[r2SCAN meta-GGA] SrPtWO₆ in P312: hole effective mass in the ab plane = 1.6 m₀, hole mass parallel to the c-axis = 2.9 m₀
[r2SCAN+rVV10] C₁₂H₉GdN₂O₈ in Cc: hole mass parallel to the c-axis = 3.9 m₀, mh* along b = 4.6 m₀
[r2SCAN meta-GGA] KTaTeO₆ in P-31c: hole effective mass in the ab plane = 6.5 m₀, hole mass parallel to the c-axis = 18 m₀
[r2SCAN meta-GGA] triclinic K₂Mo₄O₁₃: effective mass of holes in a direction inclined at 15° to [111] = 22 m₀, mh* (6° from b) = 30 m₀, effective mass of holes in a direction inclined at 16° to [10−1] = 48 m₀
[r2SCAN+U] manganese tungstate in P2₁/c: effective mass of holes at 11° to the bc-plane normal = 1.7 m₀, mh* along b = 8.0 m₀, mh* (11° from c) = 9.1 m₀
[r2SCAN+U] Ba₂NiPtO₆ in P-3m1: hole effective mass in the ab plane = 4.8 m₀, hole mass parallel to the c-axis = 3.6 m₀
[r2SCAN meta-GGA] La5CuS8 in I-4: hole effective mass in the ab plane = 1.3 m₀
[r2SCAN meta-GGA] Ni₃V₂S₈ in Pbam: hole mass parallel to the c-axis = 1.6 m₀, mh* along b = 2.8 m₀, hole effective mass along [100] = 3.6 m₀